Computed values

Formula, Symmetry, Case, Functional, Remark, Result
gaseous ZrCpF2, -, name: (cyclopentadienyl)difluorozirconium, ωB97M-V without VV10//ωB97X-D3(BJ), not checked against measurements, mean electronic polarisability at zero frequency 13.6 Å^3
amorphous SiO2 with a surface OH density of 4.1 nm⁻², -, "C atom (in a molecule with no bond to the surface; bonded to 3 H and N; one of 2 alike) of intact adsorbed HNMe2, coverage = 0.69/nm2", r2SCAN ΔSCF on r2SCAN+rVV10 geometries, "its lab check passed, but had no case like this; one small patch, and a learned potential made the glass; the surface is metastable, as it has a lower form; at best metastable, as a reacted form is lower", BE(C 1s) relative to E_vac of the surface prior to adsorption (single-line experimental calibration) 291.45 eV
OH-terminated amorphous Al2O3 (7.2 OH nm⁻²), -, "methoxytrimethylsilane adsorbed, cell footprint 1.11 nm²", transition-state theory on ωB97M-V//r2SCAN+rVV10, not checked against measurements; one patch of a glass that a learned potential made; the slab has a lower form, "Arrhenius activation energy Ea,des for desorption of the intact molecule, T = 250 °C 1.15 eV; log10(k_des/s⁻¹) for molecular desorption at 150 °C 5.3; log10(k_des/s⁻¹) for molecular desorption at 250 °C 7.9; log10(k_des/s⁻¹) for molecular desorption at 350 °C 9.7; log10(k_des/s⁻¹) for molecular desorption at 450 °C 10.9"
α-AlF3(01-12) at its fivefold site, -, "reaction Al* + F* + HBr(g) → AlBr* + HF(g) at a top Al atom (originally bonded to 5 F), 1.92 nm² cell", HSE06-D3(BJ)//r2SCAN+rVV10, not checked against measurements; a state may be metastable, ΔE_rxn for the ligand-uptake step 0.96 eV
the reaction CH3N* → CH2N* + H* on Si-terminated HfSi(210) (axes b < c < a), -, -, harmonic transition-state theory on RPBE//rev-vdW-DF2, -, "log10(kf/s⁻¹) at 200 °C 2.5; log10(kf/s⁻¹) at 300 °C 4.3; log10(kf/s⁻¹) at 400 °C 5.5; log10 kb (s⁻¹ per site, unit coverages) at 300 °C 10.1"
diamond cubic Si, Fd-3m, "Sn on Si's site next to interstitial Fe, charge +1, spin 3/2, about C2v symmetry, nucleus: Sn with 4 Si at 2.53 to 2.61 Å and 1 Fe at 2.76 Å, part of the defect, 2.76 Å from the atom with the most spin", DD-PBE0 on HSE06 geometries, the isotropic part lacks core polarization, isotropic ¹¹⁹Sn hyperfine coupling constant A_iso -22.8 MHz; axial hyperfine parameter b(¹¹⁹Sn) in A∥ = a + 2b -30.6 MHz
gaseous AlMe2(NHMe), -, name: dimethyl(methylamido)aluminium, ωB97M-V//ωB97X-D3(BJ), -, weight of N-centered 2p orbitals in the vertical-ionization hole orbital 78 %; weight of H-centered 1s orbitals in the vertical-ionization hole orbital 11 %; weight of Al-centered 3p orbitals in the vertical-ionization hole orbital 6 %; root-mean-square radius of the orbital emptied on vertical ionisation 1.4 Å
H2O on unpassivated ZrN(100), -, "not dissociated, surface concentration 0.73E14 cm-2", rev-vdW-DF2, the same calculation in r2SCAN+rVV10 missed its lab check; the program warned about an electronic state, adsorption energy (negative if bound) -0.71 eV